First-principles data

formula  symmetry  system  theory  result
B19 WIr  Pmma  -  PBE  enthalpy of formation -0.30 eV per atom
Co4HfZrSi4  C2/m  ε_[001] = +0.75%, uniaxial  WC  electronic density of states near the Fermi level (within about 0.2 eV) 0.553 states/eV per atom
ordered W0.375Mo0.625  C2  under biaxial strain of -2.4% in the (001) plane  PET-OMAD-S (machine-learned potential)  strain energy per atom 23.25 meV/atom; average in-plane normal stress (+ tensile, − compressive) -10.17 GPa
PbGe2C3  P3m1  -  r²SCAN  direction-averaged hole mass mh (harmonic mean) 0.251 m_0